- amorphous ternary oxide containing indium and zinc in a mole ratio of 1 to 5, O atom (bonded to 4 Zn; 2.89 Å from the defect) at an O vacancy with one H 3.5 Å away (charge -1; as H on metal; the missing O was bonded to 1 In and 3 Zn; the metals nearest to the vacant site are In at 1.6 Å, Zn at 1.9 Å, Zn at 2.6 Å, Zn at 2.6 Å and Zn at 3.0 Å): HSE06 on r2SCAN geometries (remark: such values missed their lab check; a learned potential made the glass; metals trap two of the electrons, and in HSE06 such forms are almost never as stable as charge +1; includes a lasting rearrangement of the glass) ¹⁷O QCC (C_Q) -2.32 MHz
- amorphous In-Zn oxide (In:Zn = 2:1), O atom (bonded to 1 In and 3 Zn at 1.94 to 2.24 Å), defect-free, quenched sample 4: LAK on r2SCAN geometries (remark: such values missed their lab check; a learned potential made the glass; the sign means little, as η is near 1) ¹⁷O QCC (C_Q) 2.15 MHz